Calculated properties

Ru2MoNb3 (space group Cmmm), (010) slab, 13.4 Å slab by PET-OMat-S (machine-learned potential) -> specific surface energy 2.1 J m⁻²
CuAg2SbTe4 (space group I-42m), (100) slab, 15.5 Å slab by SevenNet-l3i5 (machine-learned potential) -> specific surface energy 0.3 J m⁻²